First-principles data

PBE+D3(BJ) predicts that GaVTe4 (P-6m2) (remark: doubtful: the cell's symmetry or starting geometry may have kept it from a lower structure) has a formation energy of -0.08 eV/atom.